First-principles data

We ran r2SCAN on an O atom (bonded to 2 Ga and 1 Zn; to 1 Ga and 2 Zn without the defect; 3.13 Å from the defect) at interstitial H (charge -1; as H on metal; nearest metals Ga at 1.6 Å, In at 2.2 Å, Zn at 2.6 Å, Zn at 2.7 Å and Ga at 3.6 Å) in amorphous In-Ga-Zn-O (In:Ga:Zn = 1:1:2) (remark: such values missed their lab check; a learned potential made the glass; usually not the lowest form at this charge; includes a lasting rearrangement of the glass) and found that its ¹⁷O NMR quadrupolar coupling parameter C_Q is 5.56 MHz and its EFG asymmetry parameter η is 0.52.
When perovskite BaZrO3 with 1 Sc for Zr and 1 F for O in 8 formula units (lowest arrangement found, stress-free, space group Pm, pseudocubic axes a ≤ b ≤ c, single domain at 0 K and fixed strain) is calculated with PBEsol (remark: not checked against measurements; the cell is polar, so this may be a frozen ferroelectric's response; its symmetry isn't settled), the ΔD/(ε0 ΔE) along b between E = ±1 MV/cm is 52.4, the P_ind along b (E = 1 MV/cm, stiffer sense) is 4.54 μC cm⁻², the stored energy density at 1 MV/cm along the b axis for the stiffer field polarity is 2.25 J/cm³, the induced polarisation along the b axis at 1 MV/cm (softer polarity) is 4.57 μC cm⁻² and the energy storage density at 1 MV/cm along b, in the softer direction is 2.25 J/cm³.
We ran rev-vdW-DF2 on the reaction [CH3][N]1[SiH2]2[N]([CH3])[C]12[CH3]* → cyclo[C(CH3)N(CH3)SiH2N(CH3)]* on Ni/Si-terminated NiSi(010) (axes b < a < c) (remark: not checked against measurements; a bond is so stretched that an adsorbate may be little more than its pieces) and found that its ΔE of reaction with adsorbates at infinite separation is -0.26 eV.
When the etch step Br2(g) → Br (on 1 O) + Br (on 1 Sn) (Br2 breaking its Br-Br bond) on rutile-structured SnO2 (110) surface without adsorbates (in-plane cell area of 1.29 nm²) is calculated with r2SCAN+rVV10 (remark: may be too low, as electrons may enter the slab's coarsely sampled conduction band; sensitive to the slab's thickness), the theoretical thin-slab band gap including surface states at the transition state is 0.51 eV.
When substitutional N on the O site (N_O) in monoclinic zirconia (3-fold Zr-coordinated O site, mean distance 2.09 Å, total magnetic moment 0 μB for q = +3 and 1 μB for q = +2, metastable configuration for q = +3) is calculated with r2SCAN (remark: one charge is never the lowest (negative U); a lower electronic state was found; such values missed their lab check), the reorganisation energy λ for q = +3, starting at the q = +2 equilibrium geometry is 0.84 eV, the Huang-Rhys parameter for charge state +3, from the relaxed geometry of charge state +2 is 20, the effective phonon energy ħΩ in charge state +3, along the +3/+2 configuration coordinate is 34 meV, the reorganisation energy λ for q = +2, starting at the q = +3 equilibrium geometry is 1.17 eV, the Huang-Rhys parameter for charge state +2, from the relaxed geometry of charge state +3 is 26 and the effective phonon energy ħΩ in charge state +2, along the +3/+2 configuration coordinate is 39 meV.
When substitutional Ca on the Si site (Ca_Si) in zircon-type ZrSiO4 is calculated with r2SCAN (remark: this charge state isn't settled), the Q_Bader(Ca), q = +4 is 1.55 e, the Q_Bader(Ca), q = +3 is 1.56 e, the Q_Bader(Ca), q = +2 is 1.51 e, the Q_Bader(Ca), q = +1 is 1.53 e and the Q_Bader(Ca), q = -2 is 1.53 e.
When an O atom (bonded to 4 Zn; 3.38 Å from the defect) at interstitial H (charge -1; as a hydroxyl; nearest metals Zn at 2.2 Å, Zn at 2.3 Å, Zn at 2.4 Å, Zn at 2.4 Å and Zn at 2.5 Å) in amorphous In-Zn oxide (In:Zn = 1:5) is calculated with HSE06 on r2SCAN geometries (remark: such values missed their lab check; a learned potential made the glass; metals trap two of the electrons, and in HSE06 such forms are almost never as stable as charge +1; includes a lasting rearrangement of the glass), the ¹⁷O NMR quadrupolar coupling parameter C_Q is -2.45 MHz.
We ran harmonic transition-state theory on RPBE//rev-vdW-DF2 on the reaction SiH4* + Cl* → SiH3* + HCl* on Si-terminated Mo5Si3(110) (remark: only an estimate, as no saddle converged) and found that its log10 of the forward reaction rate per site in s⁻¹ at unit coverages and 200 °C is -8.2, its log10 of the forward reaction rate per site in s⁻¹ at unit coverages and 300 °C is -4.5, its log10 of the forward reaction rate per site in s⁻¹ at unit coverages and 400 °C is -1.8 and its base-10 logarithm of the per-site reverse rate constant in s⁻¹ at 300 °C and unit coverages is 1.4.
When tetragonal (P4mm) PbTiO3(001) sandwiched between short-circuited Au(001) electrodes (17 cation planes thick, TiO2-terminated, fcc Au electrodes strained to the film, abrupt single-domain model) is calculated with r2SCAN+rVV10 (remark: not checked against measurements; the electrode is strained by up to 5.7%), the out-of-plane strain at the film center relative to bulk with the same in-plane lattice parameters is -2.1 %.
When the aqueous cleavage of the Si-H bond of SiH2(NH2)-H (a cluster model of hydrogen-rich nitride or polysilazane) by HF (3 extra explicit H2O, [etchant] = 1 M, associative pathway) is calculated with ωB97M-V/C-PCM//B3LYP-D4 (remark: this method missed its lab check), the Gibbs free energy of the product complex relative to the separated reactants at 25 °C is -128.4 kJ/mol.
When the band of the Hf-O stretch of O bonded to Hf and Si (mixed with the Si-O stretch of O bonded to Hf and Si; one mode per cell) at the reacting site after the step Hf-O-H* + SiMe3(NMe2) → Hf-O-SiMe3* + HNMe2 (earlier: HfCl4 binds at O-H and loses Cl as HCl, then H2O replaces the grafted group's Cl with OH, releasing HCl (three times)) on α-cristobalite SiO2(101) slab bearing 4.9 single silanols (≡Si-OH) per square nanometer of surface (simulation cell of 1.6 nm²) is calculated with rev-vdW-DF2 (remark: another conformer than in r2SCAN+rVV10; the product may have lower forms), the average length of the stretching bonds is 1.926 Å.
We ran r2SCAN on a Zn atom (neighbours O at 1.94, 1.96, 2.00 and 2.09 Å; nearest metal Ga at 2.86 Å; 4.67 Å from the defect) at an O vacancy with one H 2.4 Å away (charge 0; as H on metal; the missing O was bonded to 1 Ga and 3 Zn; the metals nearest to the vacant site are Ga at 1.7 Å, Zn at 2.1 Å, Zn at 2.1 Å, Zn at 2.5 Å and Ga at 3.2 Å) in amorphous Ga-Zn oxide (Ga:Zn = 1:5) (remark: not checked against measurements; a learned potential made the glass; the isotropic part lacks core polarization; this form is never the stable one in HSE06) and found that its contact hyperfine coupling to the Zn-67 nucleus is 5.5 MHz, its principal ⁶⁷Zn hyperfine coupling constant of smallest magnitude is 4.9 MHz, its ⁶⁷Zn hyperfine coupling Ayy (intermediate-magnitude principal value) is 5.1 MHz and its largest-magnitude principal component of the zinc-67 hyperfine interaction is 6.4 MHz.
When a 6-atom Mg cluster on bare β-Si3N4(0001) (most stable configuration found, no reaction with the surface) is calculated with HSE06+D3(BJ)//r2SCAN+rVV10 (remark: the same calculation in r2SCAN+rVV10 missed its lab check; the intact adatom is only metastable; the program warned about an electronic state; the surface is metastable, as it has a lower form; the flat form isn't level), the Eb/n relative to isolated adatoms (positive = attractive) is -0.33 eV.
When OC(O)CHC(O)O* + O* -> OC(O)CC(O)O* + OH* on Pt (111) is calculated with rev-vdW-DF2 (remark: this method missed its lab check), the ΔE‡ from the separately adsorbed reactants is 1.53 eV.
We ran r2SCAN + T-matrix on substitutional Hf on the Al site (Hf_Al) in alpha-alumina (in the q = +1 charge state) (remark: not checked against measurements; the defect's scattering is probably a little low; a charged defect's resonance can depend on the cell's size) and found that its lowest phonon scattering resonance frequency (sharp or broad) from phase-shift analysis is 3.5 THz.
We ran LAK on r2SCAN geometries on an O atom (bonded to 2 In and 1 Ga; 3.33 Å from the defect) at an O vacancy (charge +2; the missing O was bonded to 1 In and 2 Ga; nearest metals Ga at 1.7 Å, Ga at 1.8 Å, In at 2.1 Å, Ga at 2.9 Å and Ga at 3.2 Å) in amorphous InGaO_x (In/Ga = 1/1) (remark: such values missed their lab check; a learned potential made the glass; includes a lasting rearrangement of the glass) and found that its ¹⁷O NMR quadrupolar coupling parameter C_Q is 4.49 MHz.